Simulation summary

At the PBEsol+DMFT at 600 K level, V2Si2O7 (P-1) (double counting: following, bands: pbesol, kelvin: 600) shows a share of one kind of magnetic ion in the states at the poorer edge of the gap by DMFT of 89 %.
At the r2SCAN+DMFT at 600 K level, Mn2F5 (P-1) (double counting: following, bands: r2scan, kelvin: 600) shows a share of one kind of magnetic ion in the states at the poorer edge of the gap by DMFT of 84 %.
According to r2SCAN+DMFT at 600 K, VSiO3 (R-3) (double counting: following, bands: r2scan, kelvin: 600) has a share of one kind of magnetic ion in the states at the poorer edge of the gap by DMFT of 93 %.
At the PBEsol+DMFT at 600 K level, Gd5Ru2O12 (C2/m) (double counting: following, bands: pbesol, kelvin: 600) shows a share of one kind of magnetic ion in the states at the poorer edge of the gap by DMFT of 0.00 %.
According to r2SCAN+DMFT at 600 K, Ti2O3 (Immm) (double counting: following, bands: r2scan, kelvin: 600) has a share of one kind of magnetic ion in the states at the poorer edge of the gap by DMFT of 0.00 %.
According to r2SCAN+DMFT at 600 K, NiB2O4 (C2/c) has a share of one kind of magnetic ion in the states at the poorer edge of the gap by DMFT of 57 %.
According to PBEsol+DMFT at 600 K, GdRuO3 (Cmcm) (double counting: following, bands: pbesol, kelvin: 600) has a share of one kind of magnetic ion in the states at the poorer edge of the gap by DMFT of 0.00 %.
At the PBEsol+DMFT at 600 K level, Mg4VO5 (I4/m) shows a share of one kind of magnetic ion in the states at the poorer edge of the gap by DMFT of 0.00 %.